Computed values

| formula | space group | functional | result |
|---|---|---|---|
| tetragonal Bi₃InPd₄Sr₂ | P-4m2 | r²SCAN+rVV10 | density of states at the Fermi energy including spin-orbit interaction 0.51 per eV per atom |
| In2TeSe | P-6m2 | r²SCAN+rVV10 | effective mass of electrons 0.11 m_0 |
| orthorhombic Al₂MgY₂ | Cmmm | r²SCAN | volume 24.0 A^3/atom |
| Ca2Au3Zn4Ge | P-4m2 | r²SCAN | R at λ = 450 nm 68 %; R at λ = 550 nm 73 %; R at λ = 633 nm 71 %; R at λ = 650 nm 71 % |
| cubic PdK₂H₆ | Fm-3m | r²SCAN | mean Bader basin volume V_Bader of K 22.0 Å^3; mean Bader basin volume V_Bader of Pd 18.1 Å^3; mean Bader basin volume V_Bader of H 11.6 Å^3 |
| C16H18BrNO4 | P21 | r²SCAN+rVV10 | computed electronic band gap 2.49 eV |
| K3Mg2CoF9 | P-3m1 | HSE | computed electronic band gap 5.10 eV |
| dipotassium rhodizonate (KC₃O₃) | - | r²SCAN | bulk/shear modulus ratio 2.59; longitudinal elastic wave velocity (v_l) 3.95 km s⁻¹; v_t 1.99 km s⁻¹; mean sound speed 2.23 km s⁻¹; θ_D 274 K; minimum lattice thermal conductivity 0.75 W/mK |